| formula | space group | functional | remark | volume [Å³ per atom] |
|---|---|---|---|---|
| ordered PdNiSn0.75Ge0.25 | Cm | PBEsol | - | 15 |
| Mn5Ge | Cmmm | PBEsol | doubtful | 11 |